r²SCAN on r²SCAN+rVV10 geometries gives a Mo atom (bonded to 6 F, and to Rh of the surface) of intact adsorbed MoF6 on clean Rh(111) (at a coverage of 1.01/nm²) a Bader charge of Mo (ground state) of 2.57 e, a Bader charge of Mo (with the core hole, counting its charge) of 2.14 e and an adsorbate's gain of Bader electrons with the core hole (which overstates the charge transfer) of 1.19.

HSE06 predicts that the tetragonal (P42/nmc) phase of Hf$_{0.5}$Zr$_{0.5}$O$_2$ doped with Co on 9.38% of cation sites, with 4.69% of the O sites vacant for charge compensation (fully relaxed Zr$_{15}$Hf$_{14}$Co$_3$O$_{61}$ supercell, one special quasi-random structure) (remark: the same calculation in r2SCAN+rVV10 missed its lab check; the tetragonal cell is distorted, and is tetragonal only on average) has a mean static permittivity (at fixed strain) of 29.9, a lowest principal static permittivity (at fixed strain) of 22.5, a middle principal static permittivity (at fixed strain) of 28.8 and a highest principal static permittivity (at fixed strain) of 38.3.

r²SCAN on r²SCAN+rVV10 geometries gives an F atom (bonded to Si, and to Al of the surface; one of 2 alike) of intact adsorbed SiF4 on clean (10$\bar{1}$0)-oriented AlN surface (at a coverage of 1.08/nm²) (remark: at best metastable, as a reacted form is lower; less sure, as electrons probably drifted into a level that the hole pulls down) a Bader charge of F (with the core hole, counting its charge) of -0.09 e and an adsorbate's gain of Bader electrons with the core hole (which overstates the charge transfer) of 0.18.

r2SCAN predicts that gallium(III) oxide (Ga$_2$O$_3$) in C2/m (prototype: β-Ga2O3, cell: b < c < a, beta = 104°, compression ∥ [010], other σ$_{ij}$ = 0) has a strain energy (at 0.8% compressive strain) of 0.6 meV/atom, a strain energy (at 2% compressive strain) of 3.9 meV/atom, a strain energy (at 4% compressive strain) of 16.4 meV/atom, a strain energy (at 6% compressive strain) of 38.5 meV/atom, a strain energy (at 8% compressive strain) of 71.4 meV/atom and a strain energy (at 10% compressive strain) of 116.4 meV/atom.

r²SCAN+rVV10 predicts that the band of the Si-N stretch of NH2 bonded to Si (mixed with the motion of the slab's own bonds; 2 modes per cell) at the reacting site before the step N-H* + SiMe2(NMe2)2 → N-SiMe2(NMe2)* + HNMe2 on NH$_2$/NH-terminated β-Si$_3$N$_4$(0001) (6.0 NH$_2$ nm⁻², 6.0 NH nm⁻²) (cell area 1.5 nm²) (remark: such values missed their lab check in r2SCAN+rVV10) has a harmonic wavenumber of the band's lowest mode of 834 cm-1, a harmonic wavenumber of the band's highest mode of 842 cm-1, a harmonic wavenumber (as seen by a field normal to the surface) of 842 cm-1 and a harmonic wavenumber (as seen by a field parallel to the surface) of 835 cm-1.

scalar-relativistic PBE0 predicts that an isolated pair of neutral Mo and Ir atoms (lowest electronic state found, head-on collision, by centre-of-mass energy) (remark: not checked against measurements; lacks spin-orbit coupling, which matters here) has a distance of closest approach (at 1 eV) of 1.716 Å, a distance of closest approach (at 3 eV) of 1.664 Å, a distance of closest approach (at 10 eV) of 1.548 Å, a distance of closest approach (at 30 eV) of 1.386 Å and a distance of closest approach (at 100 eV) of 1.167 Å.

r2SCAN gives the H interstitial near the Al$_2$O$_3$/4H-SiC(0001) interface (5.2 Å into the 4H-SiC from interface 1, the Si face, (0001), of 4H-SiC against Al2O3, bonded to 1 C + 1 Si at charge +1, bonded to 4 Si at charge -1, Fermi level at the VBM of 4H-SiC, against H2 molecules) (remark: one site in one model; not checked against measurements) a formation energy (charge +1) of 1.03 eV, a formation energy (charge 0) of 3.03 eV and a formation energy (charge -1) of 3.79 eV.

optB88-vdW//r²SCAN+rVV10 gives the reaction [C4H9S]* + TaCl5 → Cl* + [C4H9S]TaCl4 at a full inhibitor layer of butanethiol (bound by BuSH → C4H9S* + ½ H2; 6.1 per nm²), less one molecule per cell, on clean Cu(111) (1.48 nm² supercell) (remark: not checked against measurements) a reaction energy (from the separated reactants to the separated products) of 0.24 eV.

rev-vdW-DF2//r²SCAN+rVV10 gives a neutral Sb atom on Si's site in clean Si(001)-(2×1) surface, ε$_{xx}$ = ε$_{yy}$ = +1.5% (2.44 nm² surface cell) (remark: r2SCAN+rVV10 missed its lab check) a segregation energy from the ninth atomic layer to the sixth atomic layer (negative if favourable) of -0.11 eV.

r²SCAN+rVV10 predicts that the reaction PH2C(CH3)3(g) → PH2* + C(CH3)3* (dissociative adsorption) at two bonded surface atoms (bare Si and bare Si) on H/Si(110) surface, H-covered everywhere but the reaction site (1.25 nm² surface cell) has a zero-point correction to the reaction energy (from the separated reactants to the product) of 0.01 eV.

optB88-vdW//rev-vdW-DF2 gives the reaction MoOCl4* + H* → MoOCl3* + HCl* on Si-terminated Mo3Si(110) (remark: the same calculation in rev-vdW-DF2 missed its lab check; the saddle is only one stage's, and another may be higher; DFT didn't follow the whole path) an activation barrier from the separately adsorbed reactants of 0.95 eV.

r2SCAN predicts that S-for-Ni substitution at the Σ5 (310)[001] symmetric tilt grain boundary in NiAl of CsCl type (site of lowest segregation energy, one solute atom per 0.78 nm²) has a shortest S-Ni distance from the solute of 2.15 Å, a shortest S-Al distance from the solute of 2.31 Å and a Voronoi volume of the S solute of 12.4 Å³.

HSE06+D3(BJ) predicts that a near-interface O dangling bond back-bonded to two Hf for amorphous HfO$_2$ on monolayer WS$_2$ (at a depth of 1.2 Å in amorphous HfO$_2$ from interface 1) (remark: one site in one model) has a net spin moment (charge state +1) of 0.00 μB, a length of the O atom's shortest bond, to O (charge state +1) of 1.464 Å and an intrinsic atomic orbital (IAO) charge of the O atom (charge state +1) of -0.43 e.

transition-state theory on optB88-vdW//r²SCAN+rVV10 gives the reaction tBuCOOH → O2CtBu* + H* (by O-H scission, with the H going to the surface's N; tBuCOOH = pivalic acid) on clean TiN (100) facet (cell footprint 1.16 nm², gas pressure set to 10 Pa) (remark: r2SCAN+rVV10 missed its lab check on sticking probabilities; no saddle was found) a log10 of the forward rate per site in s⁻¹, ignoring the reverse reaction (250 °C) of 4.4.

transition-state theory on optB88-vdW//r²SCAN+rVV10 gives the reaction O-[C4H12NSi]* + MoCp2H2 → O-MoH(C5H5)2* + [C4H12NSi]H (MoCp2H2 = bis(cyclopentadienyl)dihydridomolybdenum) at a full inhibitor layer of bis(dimethylamino)dimethylsilane (bound by SiMe2(NMe2)2 + H* → SiC4H12N* + C2H7N; 1.8 per nm²) on amorphous Al$_2$O$_3$ surface with an OH density of 7.2 nm⁻² (cell footprint 1.11 nm², gas pressure set to 10 Pa) (remark: not checked against measurements; from a constrained structure, not a true saddle; one patch of a glass that a learned potential made; the slab has a lower form; the true top may be higher; with estimated vibrations) a log10 of the rate constant of the reaction from the adsorbed state in s⁻¹ (250 °C) of -15.8.

ωB97M-V//ωB97X-D3(BJ) gives gaseous BCl2(NEtMe) (name: dichloro(ethylmethylamino)borane) (remark: the ion is at best metastable) a B 2p share of the extra electron's orbital in the relaxed anion of 38 %, a B 2s share of the extra electron's orbital in the relaxed anion of 17 %, a Cl 3p share of the extra electron's orbital in the relaxed anion of 14 %, a N 2p share of the extra electron's orbital in the relaxed anion of 11 %, a share of the extra electron's orbital in the relaxed anion that lies outside the free atoms' occupied shells of 16 % and a root-mean-square radius of the extra electron's orbital in the relaxed anion of 2.1 Å.